Simulation summary

CaMnTiN$_{3}$ (#62) / r²SCAN / largest atomic moment: 2.88 μB / magnetisation: 0.00 T / lead of parallel spins over the best other order: -210 meV per magnetic atom
CuNi$_{4}$Se$_{5}$ (#160) / r2SCAN+rVV10 (remark: the magnetic order is undecided) / largest atomic moment: 0.55 μB / magnetisation: 0.00 T / size of the spin polarisation at Fermi level: 1 %
CsRb$_{3}$MgCr$_{3}$Cl$_{12}$ (#148) / r2SCAN+rVV10 / largest atomic moment: 3.45 μB / magnetisation: 0.28 T / lead of parallel spins over the best other order: 37 meV per magnetic atom
Co7Ge (Cmcm) / r²SCAN / largest atomic moment: 1.96 μB / magnetisation: 1.64 T / size of the spin polarisation at Fermi level: 65 % / lead of parallel spins over the best other order: 138.7 meV per magnetic atom
YCu$_{3}$ScTc$_{3}$O$_{12}$ (#148) / r2SCAN+U+rVV10 / largest atomic moment: 1.58 μB / magnetisation: 0.33 T / lead of parallel spins over the best other order: -118.1 meV per magnetic atom
MnGeS$_{3}$ (#21) / r2SCAN+rVV10 / largest atomic moment: 4.09 μB / magnetisation: 0.00 T / lead of parallel spins over the best other order: -121 meV per magnetic atom
rock-salt chromium monoselenide / r²SCAN / largest atomic moment: 3.62 μB / magnetisation: 0.00 T / size of the spin polarisation at Fermi level: 0.00 % / lead of parallel spins over the best other order: -15 meV per magnetic atom [experiment: CrSe (phase not stated): ordered moment 2.9 μB (for Cr, in the basal plane, only the component perpendicular to c; non-collinear umbrella structure, total moment is larger, neutron diffraction)]
FeCr$_{3}$O$_{6}$ (#146) / r2SCAN+U / largest atomic moment: 3.89 μB / magnetisation: 0.47 T / lead of parallel spins over the best other order: -88 meV per magnetic atom